DFT results

Task: estimate the LDA result for Nb(Ti) in TiOsRuSi (space group F-43m, No. 216) (doped with 25% niobium).
Answer: computed electronic gap between occupied and empty levels 0.000 eV

Task: estimate the r2SCAN result for a (100)-oriented film of Rb2NaMnF6 (~12 Å thick, outermost F replaced by Cl).
Answer: magnetic moment per atom 0.4 μB/atom

Task: estimate the HSE06 result for CdHgZn3Te5 (space group R3m).
Answer: ΔHf -0.5 eV/atom

Task: estimate the HSE12s result for Zn(As) in Ba2Au2SnAs (space group P-6m2, No. 187) (1/4 substitution).
Answer: electronic DOS in a window of about ±0.4 eV centered on the Fermi energy 0.378 states/eV per atom

Q: What does HSE06 give for CdZn2SeTe2 (space group I-4m2, No. 119)?
A: The lattice constant a is 4.333 Å, the c is 18.48 Å, the density is 5.528 g/cc, the mean NN distance is 2.618 Å and the shortest interatomic contact is 2.536 Å.

Task: estimate the HSE06 result for Zn(Cu) in auricupride (AuCu3) (1/24 substitution).
Answer: electronic DOS in a window of about ±0.4 eV centered on the Fermi energy 0.240 states/eV per atom

Q: What does optB86b-vdW give for Ga(In) in InSnSb2 (space group R-3m, No. 166) (1/7 substitution) (remark: doubtful: it includes the strain energy of another functional's geometry)?
A: The ΔE_sub is 0.1 eV.

Q: What does PBEsol give for LiMgPdSn (space group F-43m)?
A: The electronic DOS in a window of about ±0.4 eV centered on the Fermi energy is 0.267 states/eV per atom.